Calculations on the (10-10) surface of TaN (P63/mmc) (5.0 Å film) with r2SCAN+rVV10 (remark: doubtful: it includes the strain energy of another functional's geometry) yield a surface energy of 2.57 J/m2.

With DFT (PBE), we obtain for the (110) facet of Ca$_{3}$BN$_{3}$ (P4/mmm) (7.5 Å thick film) (remark: doubtful: it includes the strain energy of another functional's geometry) a surface energy of 0.66 J/m2.